Relaxed structures from a DFT study of a Si vacancy near the interface of SiO2 on Si(111)

They can include metastable forms and reference structures, such as a clean host or a free molecule. Learned potentials proposed many of the starting structures, and made any amorphous part.

A periodic cell (H6O85Si181, charge +1, net moment 1 μB), relaxed in r2SCAN:
272
Lattice="11.5491 0 0 0 13.3358 0 -0.2515 0.7446 30.4363" pbc="T T T"
Si 7.576 0.212 0.632
Si 9.534 3.637 0.576
Si 11.424 0.302 0.687
Si 1.95 3.47 0.729
Si 0.024 6.908 0.716
Si 3.743 6.942 0.71
Si 1.84 10.292 0.716
Si 5.593 10.343 0.698
Si 9.581 10.27 0.658
Si 3.767 0.41 0.767
Si 5.661 3.613 0.809
Si 7.611 6.859 0.816
Si 7.581 9.178 1.339
Si 7.63 2.474 1.388
Si 11.452 2.525 1.443
Si 1.834 12.541 1.423
Si 1.887 5.734 1.482
Si 9.6 5.825 1.483
Si 11.481 9.147 1.481
Si 3.734 9.16 1.514
Si 5.65 12.537 1.508
Si 9.518 12.49 1.451
Si 5.65 5.834 1.561
Si 3.808 2.517 1.749
Si 7.625 2.496 3.784
Si 11.454 2.522 3.824
Si 9.567 5.833 3.842
Si 7.6 9.189 3.755
Si 11.459 9.164 3.837
Si 1.829 12.528 3.802
Si 9.523 12.511 3.814
Si 1.855 5.798 3.853
Si 5.669 5.849 3.901
Si 3.75 9.17 3.867
Si 5.669 12.527 3.863
Si 3.775 2.515 4.042
Si 9.532 1.397 4.613
Si 7.621 4.723 4.6
Si 1.825 8.036 4.627
Si 5.693 8.084 4.631
Si 9.514 8.071 4.602
Si 3.738 11.409 4.626
Si 7.6 11.402 4.613
Si 11.452 11.404 4.593
Si 1.806 1.391 4.662
Si 5.724 1.395 4.683
Si 3.764 4.748 4.732
Si 11.467 4.723 4.659
Si 1.81 1.396 7.022
Si 5.707 1.403 7.033
Si 9.526 1.409 6.984
Si 7.616 4.741 6.968
Si 11.456 4.737 7.015
Si 1.822 8.053 6.991
Si 5.69 8.087 6.993
Si 9.518 8.079 6.98
Si 3.746 11.415 6.988
Si 7.609 11.424 6.991
Si 11.445 11.413 6.955
Si 3.762 4.748 7.067
Si 1.809 10.29 7.736
Si 3.755 0.3 7.794
Si 7.619 0.31 7.833
Si 11.43 0.284 7.793
Si 1.823 3.625 7.804
Si 5.707 3.631 7.793
Si 9.52 3.628 7.781
Si 3.76 6.976 7.798
Si 7.601 6.96 7.784
Si 11.435 6.961 7.798
Si 5.68 10.312 7.768
Si 9.529 10.306 7.771
Si 5.713 3.644 10.148
Si 9.515 3.643 10.142
Si 1.802 10.294 10.084
Si 5.684 10.317 10.124
Si 9.53 10.322 10.139
Si 3.753 0.306 10.164
Si 7.61 0.348 10.214
Si 11.426 0.291 10.156
Si 1.822 3.634 10.156
Si 3.758 6.973 10.152
Si 7.596 6.971 10.157
Si 11.432 6.965 10.174
Si 11.429 2.523 10.915
Si 3.774 2.556 10.911
Si 1.829 5.858 10.936
Si 3.732 9.213 10.86
Si 7.61 9.211 10.915
Si 11.442 9.195 10.938
Si 1.81 12.501 10.892
Si 5.687 12.529 10.941
Si 5.673 5.846 10.952
Si 9.497 5.845 10.968
Si 9.502 12.533 10.99
Si 7.618 2.591 11.056
Si 3.71 9.234 13.19
Si 1.801 12.492 13.24
Si 11.433 2.529 13.264
Si 3.783 2.581 13.263
Si 1.824 5.865 13.299
Si 5.665 5.869 13.322
Si 9.479 5.855 13.344
Si -0.1 9.207 13.306
Si 7.617 9.215 13.273
Si 5.694 12.524 13.301
Si 9.473 12.555 13.364
Si 7.626 2.685 13.483
Si 1.852 1.408 13.866
Si 5.627 8.134 13.898
Si 5.696 1.445 14.021
Si 3.74 11.416 14.032
Si -0.107 4.742 14.054
Si 1.846 8.091 14.064
Si 9.527 8.078 14.078
Si 11.403 11.43 14.097
Si 9.533 1.46 14.18
Si 3.733 4.776 14.182
Si 7.574 11.394 14.2
Si 7.544 4.971 14.45
Si 1.905 1.301 16.147
Si 5.693 8.024 16.194
Si 5.713 1.282 16.34
Si 0 4.723 16.394
Si 9.482 7.856 16.428
Si 1.885 8.04 16.424
Si 3.745 11.29 16.375
Si 11.35 11.312 16.453
Si 9.603 1.387 16.561
Si 3.718 4.782 16.63
Si 7.562 11.311 16.623
Si 7.453 6.546 16.689
Si 1.766 10.268 17.136
Si 3.765 13.522 17.067
Si 0.053 13.575 17.123
Si 1.8 3.397 17.185
Si 5.494 3.41 17.238
Si -0.029 6.927 17.191
Si 7.627 13.612 17.247
Si 3.88 7.076 17.32
Si 5.596 10.122 17.28
Si 9.46 10.063 17.312
Si 9.777 3.6 17.391
O 6.98 6.088 18.222
H 3.752 13.59 18.545
O 6.247 3.676 18.649
O 0.53 13.775 18.695
O 1.542 2.975 18.768
O 1.662 10.342 18.768
O 7.42 0.525 18.861
O 4.224 7.432 18.912
O 5.298 9.842 18.895
O 9.548 9.82 18.948
O 9.958 3.797 19.019
Si 6.654 5.063 19.452
Si 0.248 6.83 19.517
Si 1.199 1.614 19.596
H 1.348 5.879 19.801
Si 4.593 8.722 19.867
O 8.073 11.646 20.029
O 10.387 6.225 20.121
O 0.652 8.295 20.132
Si 1.662 9.575 20.185
Si 8.056 13.246 20.206
O 2.545 1.053 20.282
Si 9.623 4.795 20.272
O 8.013 4.936 20.287
O 9.536 0.5 20.42
Si 8.955 10.335 20.365
O 5.439 5.349 20.497
O 3.192 9.184 20.517
O 0.142 1.923 20.767
O 5.588 8.464 21.132
O 8.03 9.233 21.087
O 1.197 10.642 21.291
O 10.136 10.696 21.377
Si 10.667 0.9 21.498
O 4.789 1.314 21.526
O 7.199 13.646 21.476
Si 3.194 1.41 21.713
O 10.028 4.166 21.675
O -0.114 12.893 21.941
Si -0.074 11.282 22.04
O 2.77 2.915 22.142
Si 5.279 5.484 22.131
Si 6.747 9.145 22.072
Si 6.021 0.797 22.426
O 1.453 6.713 22.523
O 6.698 6.1 22.581
O 4.003 6.382 22.623
O 6.316 10.607 22.612
O 10.101 1.767 22.748
O 5.231 4.058 22.893
H 0.657 7.084 22.911
O 2.661 13.733 22.863
Si 10.481 3.34 22.976
O 0.494 3.517 23.22
O 5.518 12.931 23.346
O 6.601 1.938 23.39
Si 2.051 3.375 23.529
Si 2.643 6.297 23.549
O 7.121 8.379 23.465
O -0.017 10.839 23.574
Si 6.031 11.523 23.914
Si 7.05 6.843 23.967
Si 6.01 3.265 24.069
O 2.597 4.773 24.065
O 9.793 3.954 24.284
Si 2.276 0.67 24.425
O 8.45 6.283 24.589
O 2.34 2.264 24.664
O 7.257 4.027 24.724
O 0.755 13.565 24.68
O 4.824 10.982 24.832
O 2.419 7.141 24.931
O 2.299 10.865 24.937
O 7.336 11.728 24.861
H 9.866 13.047 24.887
O 5.817 6.541 25
Si 0.72 10.561 24.977
Si 8.653 4.735 25.09
O 4.983 2.941 25.273
O 0.6 8.99 25.27
O 3.321 13.217 25.372
Si 3.549 11.626 25.598
Si 11.112 13.034 25.648
Si 1.516 7.908 26.046
O 0.026 11.525 26.074
Si 7.559 11.968 26.454
Si 5.762 6.247 26.605
O 9 4.664 26.663
O 7.57 13.537 26.829
Si 5.078 3.258 26.862
O 0.397 7.112 26.941
O 8.961 11.281 26.885
O 10.953 13.966 26.946
O 5.835 4.687 27.01
O 7.062 7.035 27.112
O 2.524 8.578 27.127
O 4.397 6.786 27.245
O 3.759 11.409 27.189
O 6.376 11.273 27.28
O 5.894 2.084 27.598
O 3.632 3.33 27.558
O 10.9 3.164 27.775
O 10.663 9.361 27.774
Si 7.278 1.34 27.939
O 1.554 1.802 27.908
O 8.452 2.419 27.877
Si 9.388 3.718 27.92
Si -0.046 1.679 28.03
O 9.498 7.04 28.047
Si 10.942 7.77 28.046
Si 3.792 8.071 27.998
O 4.93 9.211 28.033
Si 5.031 10.822 28.011
Si 9.341 10.258 28.077
O 8.097 9.225 28.239
Si 7.998 7.613 28.263
Si 2.688 2.658 28.676
O 7.221 0.726 29.432
O 9.228 4.459 29.354
O 9.493 11.097 29.448
O 11.074 1.112 29.48
O 0.023 7.599 29.52
O 3.374 7.68 29.5
O 5.061 11.35 29.527
O 3.514 1.602 29.603
O 1.989 3.837 29.568
O 7.302 7.204 29.65
H 1.602 10.991 29.659
H 5.243 4.369 29.764

A periodic cell (H6O85Si181, net moment 2 μB), relaxed in r2SCAN:
272
Lattice="11.5491 0 0 0 13.3358 0 -0.2515 0.7446 30.4363" pbc="T T T"
Si 7.566 0.187 0.636
Si 9.522 3.614 0.577
Si 11.414 0.277 0.688
Si 1.936 3.445 0.734
Si 0.013 6.884 0.704
Si 3.732 6.918 0.698
Si 9.572 10.245 0.662
Si 1.827 10.264 0.721
Si 5.582 10.316 0.702
Si 3.754 0.383 0.77
Si 5.648 3.584 0.81
Si 7.603 6.833 0.807
Si 7.57 9.148 1.338
Si 7.619 2.448 1.392
Si 11.438 2.499 1.446
Si 1.822 12.513 1.429
Si 1.876 5.712 1.477
Si 9.59 5.801 1.481
Si 3.722 9.13 1.52
Si 11.469 9.117 1.487
Si 5.638 12.511 1.511
Si 9.508 12.465 1.456
Si 5.638 5.809 1.551
Si 3.794 2.49 1.752
Si 7.61 2.465 3.787
Si 11.438 2.491 3.827
Si 1.839 5.771 3.85
Si 9.552 5.803 3.84
Si 11.442 9.13 3.845
Si 7.582 9.151 3.753
Si 1.813 12.494 3.808
Si 9.509 12.479 3.82
Si 5.653 5.817 3.893
Si 3.731 9.133 3.876
Si 5.652 12.493 3.866
Si 3.757 2.484 4.045
Si 9.518 1.366 4.62
Si 7.605 4.694 4.599
Si 1.803 8.001 4.647
Si 5.676 8.047 4.639
Si 9.495 8.037 4.609
Si 3.721 11.372 4.634
Si 7.585 11.362 4.607
Si 11.437 11.369 4.604
Si 1.789 1.359 4.666
Si 5.707 1.363 4.685
Si 3.746 4.72 4.729
Si 11.452 4.695 4.658
Si 1.791 1.361 7.025
Si 5.687 1.366 7.032
Si 9.509 1.375 6.991
Si 7.597 4.708 6.968
Si 11.437 4.705 7.013
Si 1.791 8.011 7.018
Si 5.67 8.044 7.005
Si 9.493 8.039 6.989
Si 3.725 11.373 6.996
Si 7.59 11.373 6.98
Si 11.428 11.375 6.968
Si 3.74 4.716 7.063
Si 11.413 0.249 7.802
Si 3.736 0.261 7.795
Si 7.6 0.255 7.809
Si 1.803 3.591 7.803
Si 5.684 3.6 7.785
Si 9.504 3.601 7.783
Si 3.737 6.939 7.817
Si 7.582 6.92 7.807
Si 11.395 6.917 7.829
Si 1.789 10.25 7.758
Si 5.661 10.269 7.773
Si 9.509 10.265 7.779
Si 5.688 3.608 10.134
Si 9.494 3.613 10.144
Si 1.78 10.249 10.111
Si 5.664 10.27 10.129
Si 9.509 10.279 10.149
Si 3.734 0.267 10.162
Si 7.589 0.275 10.174
Si 11.408 0.257 10.165
Si 1.8 3.601 10.152
Si 3.73 6.933 10.173
Si 7.571 6.924 10.188
Si 11.367 6.909 10.217
Si 3.753 2.52 10.901
Si 11.408 2.495 10.917
Si 1.786 5.826 10.936
Si 3.717 9.173 10.889
Si 7.589 9.169 10.934
Si 1.792 12.464 10.901
Si 5.665 12.481 10.936
Si 7.597 2.507 10.968
Si 5.647 5.803 10.978
Si 11.412 9.147 10.963
Si 9.484 12.491 10.99
Si 9.432 5.782 11.077
Si 3.775 2.552 13.246
Si 3.71 9.182 13.226
Si 1.789 12.457 13.248
Si 7.592 2.544 13.34
Si 11.417 2.503 13.265
Si 1.753 5.838 13.289
Si 11.404 9.146 13.334
Si 7.596 9.18 13.297
Si 5.664 12.466 13.294
Si 5.618 5.787 13.352
Si 9.462 12.514 13.366
Si 9.349 5.738 13.511
Si 1.843 1.387 13.853
Si 5.635 8.066 13.938
Si 5.68 1.372 13.988
Si 11.398 4.708 14.098
Si 9.469 8.014 14.136
Si 1.823 8.059 14.066
Si 3.725 11.379 14.057
Si 11.388 11.389 14.095
Si 9.516 1.421 14.15
Si 3.649 4.76 14.163
Si 7.556 11.369 14.209
Si 7.349 4.63 14.503
Si 1.944 1.405 16.133
Si 5.66 8.156 16.238
Si 5.794 1.512 16.306
Si 0.059 4.76 16.432
Si 1.899 8.105 16.421
Si 3.757 11.454 16.409
Si 9.629 1.441 16.539
Si 9.519 8.008 16.497
Si 11.395 11.409 16.452
Si 3.842 4.808 16.574
Si 7.56 11.386 16.635
Si 6.037 3.865 16.703
Si 3.855 13.72 17.036
Si 7.463 6.969 17.063
Si 1.799 10.347 17.133
Si 0.099 13.667 17.085
Si 1.912 3.492 17.19
Si -0.016 6.989 17.189
Si 7.63 13.703 17.206
Si 3.876 7.108 17.302
Si 5.563 10.24 17.296
Si 9.512 10.21 17.32
Si 9.791 3.656 17.384
O 6.546 4.126 18.267
H 3.804 13.759 18.515
O 7.043 6.647 18.642
O 0.549 0.499 18.672
O 7.431 0.576 18.836
O 1.635 3.009 18.764
O 1.685 10.358 18.768
O 4.173 7.462 18.914
O 5.278 9.884 18.904
O 10.006 3.807 19.024
O 9.595 9.939 18.958
Si 6.742 5.252 19.439
Si 0.28 6.858 19.502
Si 1.236 1.658 19.574
H 1.388 5.91 19.769
Si 4.585 8.743 19.857
O 10.43 6.244 20.115
O 0.674 8.314 20.148
O 8.043 11.693 20.052
Si 1.675 9.599 20.186
Si 8.064 13.299 20.177
O 2.548 1.051 20.297
Si 9.668 4.812 20.265
O 8.062 4.946 20.302
O 9.562 0.516 20.384
Si 8.952 10.396 20.369
O 5.473 5.274 20.479
O 3.204 9.221 20.547
O 0.168 1.964 20.746
O 5.594 8.461 21.114
O 8.04 9.26 21.058
O 1.182 10.667 21.282
O 10.106 10.756 21.417
Si 10.69 0.931 21.458
O 4.794 1.334 21.543
O 7.229 13.734 21.455
Si 3.197 1.415 21.72
O 10.091 4.207 21.68
O -0.09 12.932 21.927
Si 6.759 9.136 22.041
Si -0.075 11.321 22.034
Si 5.288 5.44 22.102
O 2.763 2.915 22.159
Si 6.037 0.81 22.419
O 1.463 6.661 22.496
O 6.698 6.066 22.572
O 4.011 6.346 22.597
O 6.327 10.586 22.612
O 10.107 1.784 22.713
O 5.229 4.032 22.899
H 0.653 7.018 22.867
O 2.678 13.734 22.876
Si 10.494 3.348 22.97
O 0.498 3.508 23.277
O 5.547 12.914 23.308
O 6.601 1.918 23.433
O 7.141 8.355 23.427
Si 2.656 6.279 23.528
Si 2.061 3.372 23.553
O -0.002 10.879 23.572
Si 7.051 6.826 23.945
Si 6.044 11.514 23.9
Si 6.004 3.254 24.083
O 2.614 4.769 24.088
O 9.775 3.937 24.276
Si 2.292 0.67 24.434
O 8.446 6.271 24.585
O 2.36 2.261 24.686
O 7.243 4.023 24.744
O 0.77 13.569 24.696
O 4.834 10.987 24.826
O 2.419 7.151 24.897
O 2.308 10.865 24.94
O 7.341 11.719 24.862
H 9.877 13.044 24.876
O 5.818 6.54 24.987
Si 0.727 10.571 24.969
Si 8.648 4.724 25.087
O 4.975 2.936 25.288
O 0.599 8.998 25.254
O 3.337 13.215 25.381
Si 3.561 11.624 25.596
Si 11.118 13.033 25.645
Si 1.517 7.91 26.019
O 0.033 11.525 26.077
Si 7.557 11.958 26.454
Si 5.759 6.242 26.589
O 9.001 4.65 26.661
O 7.557 13.527 26.83
Si 5.074 3.255 26.873
O 0.399 7.113 26.918
O 8.961 11.276 26.889
O 10.94 13.961 26.945
O 5.828 4.687 27.016
O 7.057 7.03 27.102
O 2.523 8.572 27.108
O 4.391 6.779 27.227
O 3.766 11.399 27.187
O 6.38 11.257 27.285
O 5.894 2.085 27.611
O 3.629 3.32 27.573
O 10.899 3.154 27.787
O 10.664 9.353 27.769
Si 7.273 1.329 27.943
O 1.548 1.786 27.904
O 8.453 2.401 27.879
Si 9.384 3.706 27.92
Si -0.051 1.666 28.032
O 9.499 7.03 28.025
Si 10.944 7.761 28.03
Si 3.785 8.06 27.985
O 4.928 9.195 28.028
Si 5.032 10.806 28.011
Si 9.34 10.248 28.077
O 8.099 9.212 28.235
Si 7.999 7.6 28.252
Si 2.681 2.638 28.68
O 9.215 4.446 29.353
O 7.216 14.044 29.433
O 11.072 1.091 29.481
O 0.016 7.58 29.507
O 3.362 7.666 29.486
O 9.491 11.078 29.452
O 5.055 11.326 29.529
O 3.501 1.576 29.605
O 1.976 3.813 29.572
O 7.307 7.183 29.638
H 1.589 10.96 29.665
H 5.231 4.333 29.764

A periodic cell (H6O85Si181), relaxed in r2SCAN:
272
Lattice="11.5491 0 0 0 13.3358 0 -0.2515 0.7446 30.4363" pbc="T T T"
Si 7.576 0.189 0.638
Si 9.524 3.617 0.567
Si 11.419 0.279 0.688
Si 1.938 3.446 0.732
Si 0.014 6.885 0.7
Si 3.733 6.922 0.702
Si 9.574 10.248 0.661
Si 1.83 10.265 0.719
Si 5.586 10.318 0.697
Si 3.758 0.383 0.769
Si 5.65 3.585 0.807
Si 7.607 6.835 0.808
Si 7.573 9.151 1.335
Si 7.623 2.451 1.388
Si 11.439 2.501 1.442
Si 1.826 12.513 1.429
Si 1.876 5.713 1.473
Si 5.641 5.811 1.549
Si 9.593 5.801 1.479
Si 3.725 9.134 1.521
Si 11.471 9.118 1.483
Si 5.644 12.511 1.507
Si 9.515 12.465 1.461
Si 3.796 2.49 1.749
Si 7.585 9.15 3.748
Si 7.613 2.464 3.784
Si 11.44 2.49 3.823
Si 1.838 5.77 3.845
Si 9.554 5.801 3.837
Si 11.444 9.129 3.841
Si 1.817 12.491 3.808
Si 9.515 12.477 3.824
Si 5.654 5.816 3.89
Si 3.733 9.133 3.875
Si 5.656 12.49 3.862
Si 3.759 2.482 4.041
Si 9.521 1.365 4.619
Si 7.607 4.692 4.595
Si 1.804 8 4.642
Si 5.679 8.046 4.634
Si 9.498 8.036 4.605
Si 3.725 11.371 4.635
Si 7.588 11.359 4.604
Si 11.443 11.366 4.608
Si 1.791 1.357 4.662
Si 5.709 1.359 4.678
Si 3.746 4.718 4.722
Si 11.453 4.693 4.655
Si 1.793 1.356 7.021
Si 5.688 1.358 7.024
Si 9.512 1.371 6.99
Si 7.598 4.704 6.963
Si 11.437 4.701 7.01
Si 1.79 8.008 7.012
Si 5.672 8.04 6.998
Si 9.495 8.037 6.984
Si 3.731 11.367 6.998
Si 7.594 11.366 6.976
Si 11.435 11.369 6.975
Si 3.738 4.713 7.054
Si 7.601 0.246 7.8
Si 11.416 0.245 7.803
Si 3.737 0.256 7.792
Si 1.802 3.586 7.797
Si 5.681 3.593 7.77
Si 9.504 3.597 7.781
Si 3.737 6.937 7.802
Si 7.583 6.916 7.8
Si 11.394 6.914 7.826
Si 1.798 10.243 7.766
Si 5.667 10.263 7.774
Si 9.513 10.26 7.782
Si 1.797 3.595 10.145
Si 5.68 3.598 10.115
Si 9.493 3.606 10.142
Si 1.795 10.236 10.123
Si 5.675 10.26 10.132
Si 3.735 0.258 10.16
Si 7.587 0.261 10.163
Si 11.411 0.252 10.166
Si 3.728 6.929 10.155
Si 7.57 6.918 10.179
Si 11.364 6.905 10.215
Si 9.516 10.273 10.153
Si 3.748 2.512 10.894
Si 7.587 2.495 10.94
Si 11.408 2.491 10.92
Si 1.787 5.822 10.921
Si 5.639 5.794 10.947
Si 3.739 9.158 10.902
Si 7.6 9.157 10.943
Si 1.796 12.455 10.904
Si 5.665 12.471 10.937
Si 11.419 9.142 10.966
Si 9.485 12.489 10.988
Si 9.426 5.776 11.074
Si 3.762 2.541 13.239
Si 3.747 9.154 13.246
Si 7.571 2.51 13.302
Si 11.41 2.503 13.269
Si 1.749 5.834 13.269
Si 5.601 5.77 13.311
Si 11.414 9.139 13.338
Si 7.614 9.158 13.309
Si 1.79 12.444 13.252
Si 5.662 12.447 13.298
Si 9.459 12.518 13.364
Si 9.329 5.723 13.509
Si 1.835 1.377 13.857
Si 5.662 1.355 13.985
Si 5.673 8.022 13.98
Si 9.498 1.433 14.149
Si 11.394 4.719 14.085
Si 1.841 8.051 14.053
Si 3.725 11.354 14.06
Si 11.382 11.388 14.093
Si 3.638 4.752 14.151
Si 9.49 7.995 14.154
Si 7.565 11.356 14.205
Si 7.306 4.583 14.444
Si 1.943 1.381 16.139
Si 5.761 1.494 16.304
Si 5.892 7.926 16.286
Si 0.048 4.797 16.418
Si 1.991 8.135 16.397
Si 3.818 11.374 16.412
Si 11.386 11.473 16.449
Si 9.542 1.632 16.533
Si 9.615 8.016 16.521
Si 3.797 4.804 16.567
Si 7.597 11.391 16.626
Si 5.972 3.842 16.723
Si 3.859 13.657 17.043
Si 0.029 0.433 17.081
Si 1.802 10.37 17.114
Si 1.879 3.479 17.183
Si 7.781 6.647 17.178
Si 0.099 7.027 17.193
Si 7.628 13.733 17.195
Si 9.592 4.01 17.334
Si 3.958 7.099 17.297
Si 5.671 10.114 17.269
Si 9.546 10.223 17.331
O 6.455 4.106 18.304
H 3.808 13.704 18.523
O 0.516 0.535 18.662
O 7.147 6.579 18.726
O 1.591 10.291 18.741
O 7.417 0.577 18.824
O 1.614 3.027 18.764
O 4.193 7.449 18.923
O 5.337 9.842 18.883
O 9.946 3.949 18.96
O 9.617 9.95 18.97
Si 6.717 5.199 19.503
Si 0.219 6.851 19.526
Si 1.215 1.678 19.576
H 1.22 5.816 19.878
Si 4.608 8.741 19.851
O 8.034 11.693 20.037
O 10.293 6.343 20.071
Si 1.671 9.6 20.183
Si 8.052 13.3 20.165
O 2.529 1.067 20.291
Si 9.621 4.862 20.271
O 0.745 8.244 20.268
O 9.552 0.512 20.365
O 8.008 4.831 20.4
Si 8.95 10.406 20.373
O 5.434 5.28 20.515
O 3.218 9.261 20.506
O 0.145 1.981 20.742
O 5.586 8.475 21.131
O 8.035 9.269 21.059
O 1.17 10.681 21.262
Si 10.663 0.949 21.448
O 10.096 10.777 21.425
O 7.215 13.734 21.441
O 4.783 1.344 21.533
O 10.195 4.257 21.629
Si 3.187 1.429 21.714
O -0.107 12.955 21.929
H 1.341 7.297 21.958
Si 6.758 9.156 22.049
Si -0.081 11.342 22.033
Si 5.26 5.466 22.139
O 2.755 2.93 22.155
Si 6.033 0.831 22.409
O 6.676 6.095 22.588
O 3.988 6.382 22.623
O 1.341 6.584 22.605
O 6.332 10.617 22.601
O 10.048 1.825 22.67
Si 10.493 3.376 22.938
O 5.197 4.064 22.944
O 2.674 13.742 22.869
O 0.487 3.433 23.309
O 5.554 12.944 23.319
O 6.606 1.955 23.399
O 7.126 8.384 23.442
Si 2.621 6.289 23.545
Si 2.055 3.371 23.558
O 0.014 10.897 23.566
Si 6.05 11.537 23.897
Si 7.034 6.855 23.961
Si 6.006 3.268 24.093
O 2.569 4.78 24.095
O 9.753 3.993 24.217
Si 2.304 0.681 24.433
O 8.426 6.304 24.602
O 2.401 2.268 24.686
O 0.779 13.596 24.699
O 7.241 4.043 24.751
O 4.842 10.998 24.817
O 2.448 7.173 24.913
O 2.316 10.874 24.931
O 7.348 11.732 24.86
H 9.887 13.061 24.865
O 5.8 6.563 24.999
Si 0.733 10.583 24.968
Si 8.647 4.753 25.075
O 5 2.911 25.305
O 0.6 9.017 25.266
O 3.346 13.22 25.377
Si 3.567 11.629 25.59
Si 11.125 13.05 25.64
Si 1.515 7.92 26.015
O 0.04 11.543 26.071
Si 7.559 11.966 26.453
O 9.024 4.653 26.643
Si 5.749 6.251 26.599
O 7.551 13.535 26.829
Si 5.082 3.255 26.885
O 0.399 7.118 26.915
O 8.964 11.287 26.89
O 10.936 13.971 26.943
O 5.825 4.693 27.017
O 7.05 7.036 27.11
O 2.515 8.581 27.117
O 4.382 6.778 27.247
O 3.771 11.402 27.182
O 6.383 11.258 27.279
O 5.901 2.097 27.645
O 3.632 3.318 27.574
O 10.909 3.161 27.792
O 10.664 9.36 27.77
Si 7.284 1.336 27.947
O 1.551 1.784 27.904
O 8.463 2.409 27.866
Si 9.393 3.714 27.909
Si -0.049 1.67 28.033
O 9.497 7.037 28.018
Si 10.944 7.766 28.023
Si 3.777 8.067 27.989
O 4.927 9.197 28.026
Si 5.035 10.807 28.007
Si 9.341 10.254 28.076
O 8.098 9.22 28.235
Si 7.999 7.607 28.251
Si 2.683 2.636 28.679
O 9.215 4.453 29.344
O 7.245 14.044 29.436
O 11.075 1.091 29.481
O 0.012 7.583 29.503
O 3.356 7.681 29.493
O 9.491 11.085 29.452
O 5.059 11.328 29.525
O 3.502 1.574 29.605
O 1.978 3.812 29.571
O 7.313 7.189 29.64
H 1.594 10.962 29.663
H 5.233 4.334 29.762
